DFT results

Al3GaP2Br2, sheet by SevenNet-l3i5 (machine-learned potential) (remark: doubtful: the cell and its end members may not have kept one structure) → mixing enthalpy ΔH_mix with respect to Al2PBr and Ga2PBr in the same 2D structure -27.91 meV per atom